Calculated properties

Formula; Space group; Case; Method; Result
Bi2O3; P-421c; +1% biaxial strain in the (001) plane; WC; hole effective mass (harmonic mean over directions) 1.878 mₑ
In2AsSb2P5; I-4m2; -; DFT-PBEsol; lowest q = 0 optical phonon frequency ν_opt (minus sign if imaginary) 35.74 1/cm